Computed values

We ran PBEsol ΔSCF on r2SCAN+rVV10 geometries on a C atom (bonded to 3 H and Al; one of 2 alike) of intact adsorbed AlMe2(OiPr) on bare anatase TiO2(101) (coverage 0.86 per nm²) (remark: its lab check passed, but had no case like this) and found that its core-level C 1s binding energy (from the vacuum level of the adsorbate-free surface, calibrated to one measured line) is 288.52 eV.
We ran LAK on r2SCAN geometries on a Ga atom (bonded to 4 O; 3.45 Å from the defect) at an O vacancy with one H 2.1 Å away (charge -1; as H on metal; the missing O was bonded to 2 In and 1 Ga; the metals nearest to the vacant site are Ga at 1.5 Å, In at 1.7 Å, In at 2.3 Å, Ga at 3.8 Å and In at 3.9 Å) in amorphous 2:1:1 indium-gallium-zinc oxide (remark: such values missed their lab check; a learned potential made the glass; metals trap two of the electrons, and in HSE06 such forms are almost never as stable as charge +1) and found that its quadrupole coupling C_Q of ⁷¹Ga is 20.0 MHz.
We ran r2SCAN with semicore states on an O atom (bonded to 1 In and 2 Ga at 1.83 to 2.20 Å) in amorphous In-Ga-Zn oxide (In:Ga:Zn = 2:1:3) (defect-free, quenched sample 3) (remark: such values missed their lab check; a learned potential made the glass) and found that its quadrupole coupling C_Q of ¹⁷O is 3.69 MHz.
When Pt growth on Pt(111) by thermal ALD, half-cycle A: PtF6, half-cycle B: CH3OH (doses: 10 Pa for 2 s then 100 Pa for 10 s, with 5 s purges) is calculated with a mean-field microkinetic model on rev-vdW-DF2 (worse than guessing on published processes) (remark: this model missed its lab check; depends on steps whose barriers are unknown; no growth of Pt; that may be false, as this functional puts deposition too far uphill), the net Pt growth per cycle (200 °C) is 0.00 atoms/nm² and the net Pt growth per cycle (300 °C) is 0.00 atoms/nm².
We ran PBEsol ΔSCF on r2SCAN+rVV10 geometries on a surface O atom (bonded to Si, and to Ga of the adsorbate; accepting an H bond from O; 0.1 Å below the adsorbate-free surface's top heavy atom) beside reacted Ga(NEt2)3 (turned into C12H31GaN3 (with H from the slab, on O)) on α-cristobalite SiO2(101) surface with 4.9 single silanol groups per nm² (coverage 0.61 per nm²) (remark: its lab check passed, but had no case like this; other products may be lower) and found that its core-level O 1s binding energy (from the vacuum level of the adsorbate-free surface, calibrated to one measured line) is 536.69 eV and its core-level O 1s binding-energy shift (relative to the substrate's own line) is -1.26 eV.
When the reaction Cl(g) → Cl(surface) on initially bare Si0.5Ge0.5(100), with buckled dimers (p(2×2)), after adsorbing 6.5 Cl per nm² (1.23 nm² cell) is calculated with r2SCAN+rVV10 (remark: this method missed its lab check on metals; one random arrangement of the alloy), the mean reaction energy (from zero up to this coverage) is -3.84 eV.
We ran r2SCAN+rVV10 on a loss peak (mostly the N-H stretch of hydrogen-bonded NH2 bonded to Hf and Si; the lower in wavenumber of 2 such) in the infrared difference spectrum (after less before, reacting groups only, field normal to the surface, 20 cm-1 line width) of the step N-HfCl2(NH2)* + NH3 → N-HfCl(NH2)2* + HCl (earlier: HfCl4 binds at N-H and loses Cl as HCl, then NH3 replaces the grafted group's Cl with NH2, releasing HCl) on β-Si3N4(0001) with 6.0 NH2 and 6.0 NH per nm² (1.5 nm² cell) (remark: such values missed their lab check in r2SCAN+rVV10; the product may have lower forms) and found that its harmonic wavenumber is 3196 cm-1.
We ran r2SCAN meta-GGA on beryllium diffusion via vacancies in Ni2Al3 (P-3m1, #164) (on Ni's site, paired with a vacancy of Ni) and found that its magnetic moment of Be (in the lowest state) is 0 μB, its relaxation volume (in the lowest state) is -1.8 Å³, its shortest Be-Al distance (in the lowest state) is 2.38 Å and its shortest Be-Ni distance (in the lowest state) is 2.60 Å.
We ran LAK on r2SCAN geometries on an In atom (bonded to 7 O; 2.40 Å from the defect) at interstitial H (charge +1; as a hydroxyl; nearest metals In at 2.4 Å, In at 2.4 Å, In at 2.5 Å, In at 2.7 Å and In at 3.5 Å) in a-In2O3 (remark: such values missed their lab check, which had only other elements; a learned potential made the glass; the structure isn't a minimum in HSE06) and found that its quadrupole coupling C_Q of ¹¹⁵In is -129 MHz.
When a surface Hf atom (bonded to 6 O, and to Se of the adsorbate; 3.3 Å below the adsorbate-free surface's top heavy atom) beside intact adsorbed H2Se on am-HfO2 with a surface OH concentration of 6.7 per nm² (coverage 0.84 per nm²) is calculated with r2SCAN ΔSCF on r2SCAN+rVV10 geometries (remark: its lab check passed, but had no case like this; one small patch, and a learned potential made the glass; its calibration, in a metal, may not carry over; less sure for a transition metal in a compound), the core-level Hf 4f7/2 binding energy (from the vacuum level of the adsorbate-free surface, calibrated to one measured line) is 20.76 eV.
When a Si atom (in C4H12NSi; bonded to 2 H and N, and to 3 O of the surface) of the adsorbed product of the step O-H* + SiH2(NEt2)2 → O-SiH2(NEt2)* + HNEt2 on chlorinated α-Al2O3(0001), with 5.1 terminal Cl and 5.1 bridging OH per nm² (coverage 0.73 per nm²) is calculated with r2SCAN ΔSCF on r2SCAN+rVV10 geometries (remark: its lab check passed, but had no case like this; the product may have lower forms), the core-level Si 2p3/2 binding energy (from the vacuum level of the adsorbate-free surface, calibrated to one measured line) is 108.60 eV.
When an O atom (neighbours Ga at 1.90 Å (which has 5 O), Ga at 1.91 Å (5 O), In at 2.15 Å (5 O)) in amorphous In-Ga oxide (In:Ga = 1:2) (defect-free, quenched sample 5, 1 eV broadening, energy scale calibrated to ZnO's measured peak) is calculated with LAK with a full core hole on r2SCAN geometries (remark: such values missed their lab check; a learned potential made the glass), the onset of the O K-edge absorption (where the cross-section reaches 0.25 Mb) is 531.88 eV, the centroid of the O K-edge absorption (over 528 to 548 eV) is 539.12 eV, the peak energy of the O K-edge absorption (1st of 3 peaks) is 534.1 eV, the peak energy of the O K-edge absorption (2nd of 3 peaks) is 537.2 eV and the peak energy of the O K-edge absorption (3rd of 3 peaks) is 541.0 eV.
When Nb diffusion in bulk Cu is calculated with DFT (PBEsol) (remark: the same calculation in r2SCAN missed its lab check), the migration barrier of the pair of substitutional Nb and a vacancy on Cu sites is 0.71 eV.
When Au on Si's site next to Sb on Si's site in diamond cubic Si (Fd-3m) (charge +1, spin 1/2, about Cs symmetry, nucleus: Si with 4 Si at 2.34 to 2.36 Å, 3.75 Å from the atom with the most spin) is calculated with HSE06 hybrid DFT (remark: the ground state is unsure; the isotropic part lacks core polarization), the principal ²⁹Si hyperfine value (smallest in size) is -10.2 MHz, the principal ²⁹Si hyperfine value (middle in size) is -10.5 MHz and the principal ²⁹Si hyperfine value (largest in size) is -22.4 MHz.
When a C dangling bond (backed by three Si) near the interface of nitrided SiO2 on the polar faces of 4H-SiC (0.9 Å into the 4H-SiC from interface 2, the C face, (000-1), of 4H-SiC against nitrided SiO2, total charge 0, reaction: C-H + H′2 → C-H′ + HH′) is calculated with RPBE + transition-state theory with a kT/h prefactor (remark: one path at one site in one model; the same calculation in HSE06 missed its lab check), the log10 of the zero-point-corrected forward rate per second (at 125 °C) is -14.7, the log10 of the zero-point-corrected forward rate per second (at 400 °C) is -3.2, the log10 of the zero-point-corrected reverse rate per second (at 125 °C) is -14.7 and the log10 of the zero-point-corrected reverse rate per second (at 400 °C) is -3.2.
We ran LC-ωPBE-D3(BJ)/SMD//B3LYP-D4 on Si–Si bond cleavage in SiH(OH)2-SiH3 (a cluster model of silicon) via acid hydrolysis with aqueous H3O⁺ (3 further explicit waters, etchant at 1 mol/L, an alternative to the lowest path found, associative path) (remark: this method missed its lab check; probably too high, as the hydronium must stay beside the bond) and found that its Gibbs energy barrier at 25 °C (largest rise from the reactants or any minimum reached first) is 168.6 kJ/mol.
We ran HSE06 hybrid DFT on an indium interstitial (In_i) in cubic indium(III) phosphide (F-43m, #216) (in its lowest form at each charge) and found that its transition level above the valence band top at a hydrostatic volume change of -1.5% (+2/+1) is 0.830 eV, its transition level above the valence band top at a hydrostatic volume change of +1.5% (+2/+1) is 0.828 eV, its transition level above the valence band top at -2% biaxial strain in the (001) plane (+2/+1) is 0.750 eV, its transition level above the valence band top at +2% biaxial strain in the (001) plane (+2/+1) is 0.696 eV, its transition level above the valence band top at -1% strain under uniaxial stress along [110] (+2/+1) is 0.777 eV and its transition level above the valence band top at +1% strain under uniaxial stress along [110] (+2/+1) is 0.795 eV.
We ran r2SCAN on HSE06 geometries on Li on Al's site in wurtzite AlN (P63mc) (charge 0, spin 1, about Cs symmetry, nucleus: N with 3 Al at 1.83 to 1.86 Å and 1 Li at 1.90 Å, 3.32 Å from the atom with the most spin, mean of 2 alike) and found that its quadrupole coupling eQVzz/h of ¹⁴N is -0.58 MHz and its net spin on the atom (in its Voronoi cell) is 0.119 electrons.
We ran HSE06 hybrid DFT on silver incorporated on the tin sublattice (Ag_Sn) in rutile stannic oxide (P42/mnm, #136) (charge -1, spin 1, about D2h symmetry, nucleus: O with 2 Sn at 2.02 Å and 1 Ag at 2.14 Å, 2.14 Å from the atom with the most spin, mean of 4 alike) and found that its principal ¹⁷O hyperfine value (smallest in size) is -22.7 MHz, its principal ¹⁷O hyperfine value (middle in size) is -23.1 MHz, its principal ¹⁷O hyperfine value (largest in size) is -67.9 MHz and its core-polarization part of the isotropic ¹⁷O hyperfine coupling is 12.2 MHz.
When a surface Ni atom (bonded to 6 Si, and to Ti of the adsorbate; 1.4 Å below the adsorbate-free surface's top heavy atom) beside intact adsorbed Ti(OMe)4 on clean NiSi(010) slab (Miller indices referred to the Pnma cell with b shortest) (coverage 0.89 per nm²) is calculated with r2SCAN+rVV10 (remark: the thin slab distorts; the surface is metastable, as it has a lower form; partly dissociated, with a bond stretched by over 18%), the shortest bond length Ni-Si is 2.30 Å, the longest bond length Ni-Si is 2.51 Å and the bond length Ni-Ti (to the adsorbate) is 3.23 Å.
When [Pt(C3H2O4)2]²⁻(aq) (square planar, singlet, ligand bound by 4 carboxyl O; ligand, in any protonation state: malonate) is calculated with B3LYP-D4/C-PCM with 12 explicit outer waters, the mean bond length from Pt to the ligand's carboxyl O is 2.019 Å, the number of hydrogen bonds donated to the outer waters is 0.00 and the number of hydrogen bonds accepted from the outer waters is 10.
We ran ωB97M-V//ωB97X-D3(BJ) on the gas-phase formation of Ti(OH)2I2 and HI from Ti(OH)I3 and H2O by protonolysis and found that its Eckart tunneling factor at the highest transition state (100 °C) is 1.8, its Eckart tunneling factor at the highest transition state (200 °C) is 1.4, its Eckart tunneling factor at the highest transition state (300 °C) is 1.3 and its Eckart tunneling factor at the highest transition state (400 °C) is 1.2.
When the reaction Ti(N(CH3)2)2Cl2* → Ti(N(CH3)2)Cl2* + N(CH3)2* on Si-terminated C54-TiSi2(111) precovered with 7.3 CH3 per nm² (1.36 nm² cell) is calculated with harmonic transition-state theory on RPBE//rev-vdW-DF2 (remark: the surface itself rearranges; the layer rearranges into a lower form than its reference; an adsorbed state may be short-lived; the layer has a lower arrangement that the search missed; counts from the reactant's rearranged layer; the top may be too high, as its layer is in a higher form than the reactant's; may include a further rebuilding of the surface; a lower path, on which other bonds change too, may exist; may be too fast, as any rise to the separated fragments isn't counted; the reactant is unbound in this method, so this means little), the log10 of the forward rate constant in s⁻¹ (200 °C) is -52.6, the log10 of the forward rate constant in s⁻¹ (300 °C) is -41.8 and the log10 of the forward rate constant in s⁻¹ (400 °C) is -34.2.
When one impact of a neutral 25 eV Ar atom on GaN(0001) with θ(Cl) = 3/4 ML, 1 ML being one per top Ga (incident along the normal, aimed at a point 0.1 Å from the highest Ga atom, on a line that passes 1.78 Å from Cl 1.8 Å above the top and 1.85 Å from Cl 1.8 Å above the top, slab at 0 K) is calculated with r2SCAN meta-GGA (remark: not checked against measurements; one trajectory, not a mean), the lasting energy change (of the relaxed slab and whatever left it, at rest, over the untouched slab and the free projectile) is 3.54 eV.
When the reaction Si2Cl6(g) → SiCl3* + SiCl3* (dissociative adsorption) at the two atoms of one dimer (bare Ge and bare Ge) on otherwise H-covered Ge(001)-2×1 (2.56 nm² cell) is calculated with transition-state theory on RPBE//r2SCAN+rVV10 (remark: r2SCAN+rVV10 missed its lab check on barriers; a higher saddle may lie on the way; a lower path may exist; other bonds change too; this method's largest rise lies between other states), the log10 of the rate of crossing the barrier in s⁻¹ (from the gas at 1 Torr, per free site, 300 °C) is -14.6, the log10 of the rate of crossing the barrier in s⁻¹ (from the gas at 1 Torr, per free site, 400 °C) is -12.4 and the log10 of the rate of crossing the barrier in s⁻¹ (from the gas at 1 Torr, per free site, 500 °C) is -10.7.
We ran TASK on substitutional nitrogen (N_O) with additional hydrogen near the a-SiO2/a-InGaZnO4 heterointerface (3.0 Å into the amorphous InGaZnO4 from interface 1) (remark: one site in one model; a metastable level in HSE06; the glass itself may hold the carrier; the passivant doesn't stay bonded at the defect; includes a wider rearrangement of the stack; an unsure charge correction; its depth differs with its charge; the same calculation in HSE06 missed its lab check) and found that its transition level above valence band of amorphous InGaZnO4 (+5/+4) is 2.22 eV, its transition level above valence band of amorphous InGaZnO4 (+4/+3) is 1.89 eV and its transition level above valence band of amorphous InGaZnO4 (+3/+2) is 0.60 eV.
We ran r2SCAN meta-GGA on an O atom (neighbours In at 2.03 Å (which has 5 O), In at 2.11 Å (5 O), In at 2.19 Å (4 O); 2.59 Å from the defect) at an O vacancy (charge +2; the missing O was bonded to 3 In; nearest metals In at 2.3 Å, In at 2.5 Å, In at 2.8 Å, In at 3.0 Å and In at 3.1 Å) in amorphous In-Ga-Zn oxide (In:Ga:Zn = 4:1:1) (remark: such values missed their lab check; a learned potential made the glass) and found that its quadrupole coupling C_Q of ¹⁷O is 4.82 MHz and its field-gradient asymmetry η is 0.47.
We ran r2SCAN meta-GGA on potassium tantalum oxide (Pm-3m, #221) (cubic perovskite structure, in shear on (001) along [110], other stresses relaxed) (remark: past the first instability in r2SCAN) and found that its true shear stress (at 7% shear strain) is 7.56 GPa, its true shear stress (at 10.5% shear strain) is 11.4 GPa, its true shear stress (at 14% shear strain) is 15.3 GPa, its true shear stress (at 17.5% shear strain) is 19.3 GPa, its true shear stress (at 21% shear strain) is 23.4 GPa and its true shear stress (at 24.5% shear strain) is 27.3 GPa.
We ran HSE06 hybrid DFT on iridium incorporated on the magnesium sublattice (Ir_Mg) in ordered Mg0.75Cd0.25Te (P-43m, #215) (an ordered alloy) (remark: spin-orbit coupling matters here, and is left out; less sure for a partly filled d or f shell; the host's gap may be too narrow) and found that its transition level above valence band (+1/0) is 0.72 eV, its transition level below conduction band (+1/0) is 2.03 eV, its transition level above valence band (0/-1) is 2.02 eV and its transition level below conduction band (0/-1) is 0.73 eV.
We ran PBE0-D3(BJ)/SMD//B3LYP-D4 on hydrolysis of the W–O bond in the WO3 cluster model WO2(OH)-OWO2OH by H2O in aqueous solution (6 further explicit waters, in pure water, hydrolysis) (remark: this method missed its lab check; the change with temperature is unreliable; the metal has fewer neighbors than in many solids, so may react far more easily than its film; the metal may hold too few waters; ωB97M-V's barriers on metals are below measured ones; forms with a further bridge, which can be much lower, were left out) and found that its log10 of the Eyring rate per bond in s⁻¹ (80 °C, in pure water) is 6.0 and its log10 of the Eyring rate per bond in s⁻¹ (160 °C, in pure water) is 7.1.
When the solute Cu on the (111) surface of Rh (Fm-3m) (unreconstructed, with the B step (close-packed, with a triangular microfacet), on the vicinal (332) surface with terraces 12.3 Å wide, one Cu per 8.0 Å of step, with Cu as an adatom on the terrace, in an fcc hollow) is calculated with DFT (PBEsol), the height above the unrelaxed terrace is 1.84 Å and the shortest Cu-Rh distance is 2.46 Å.
When a W atom (in F5W; bonded to 5 F, and to O of the surface) of the adsorbed product of the step O-H* + WF6 → O-WF5* + HF on hydroxylated wurtzite-phase ZnO(10-10) carrying 3.0 terminal and 3.0 bridging OH with 3.0 co-adsorbed H2O per nm² (coverage 0.75 per nm²) is calculated with r2SCAN ΔSCF on r2SCAN+rVV10 geometries (remark: its lab check passed, but had no case like this; its calibration, in a metal, may not carry over; the product may have lower forms; less sure, as electrons probably drifted into a level that the hole pulls down; functionals disagree widely; less sure for a transition metal in a compound), the core-level W 4f7/2 binding energy (from the vacuum level of the adsorbate-free surface, calibrated to one measured line) is 42.14 eV.